With r²SCAN, we obtain for Sr₄CdSi₇ [Fmm2, orthorhombic] a shear modulus of 34 GPa and a Young's modulus of 85 GPa. With r²SCAN, we obtain for In₂Ga₃O₆N [Imm2, orthorhombic] a shear modulus of 55 GPa and a Young's modulus of 138 GPa. With r²SCAN, we obtain for ordered Hf₀.₇₅Ti₀.₂₅ [P6₃/mmc, hexagonal] a shear modulus of 58 GPa and a Young's modulus of 149 GPa. With r2SCAN+rVV10, we obtain for Cs₆PdH₂ [P3̄m1, trigonal] a shear modulus of 1 GPa and a Young's modulus of 3 GPa. Calculations on WRuOs₆ [P6̄m2, hexagonal] with r²SCAN yield a shear modulus of 247 GPa and a Young's modulus of 614 GPa. Calculations on Li2MgMn3GeAs2 [Cmme] with r²SCAN yield a shear modulus of 37 GPa and a Young's modulus of 89 GPa. Calculations on Ti4Os3 [R-3] with r²SCAN yield a shear modulus of 119 GPa and a Young's modulus of 305 GPa. With r2SCAN+rVV10, we obtain for As₂Se₂S [P2₁, monoclinic] a shear modulus of 9 GPa and a Young's modulus of 22 GPa.